First-principles data

compound; space group; system; method; remark; lowest zone-center optical phonon frequency (negative if imaginary) [cm^-1]
ordered LiTaSe0.5Te1.5; P3m1; -; DFT-r2SCAN; -; 31.48
Ga2Pu; P6/mmm; -; DFT-PBEsol; -; 81.72
Sn2Ti6As; P-62m; -; PET-MAD-S 1.6 (machine-learned potential); -; 97.85
C15 uranium dialuminide; -; uniaxially strained by +0.8% along [001]; DFT-PBEsol; -; 10.28
C10H12N2; Cc; -; rVV10; -; 32.06
ordered TlGaS1.5Te0.5; Pm; -; PET-OMat-S (machine-learned potential); doubtful: it relaxed to a cell whose proportions differ from the given one's by over 8%; 34.12
ordered Ga0.8Al0.2P0.4As0.6; Imm2; -; PET-MAD-S 1.6 (machine-learned potential); -; 64.74
PbCuMn2; F-43m; -; PET-OMat-S (machine-learned potential); -; 110.3